{"compound": "ScCs₅O₂I₄", "space_group": "P-1, no. 2", "method": "HSE06", "calculated bandgap energy [eV]": 3.0}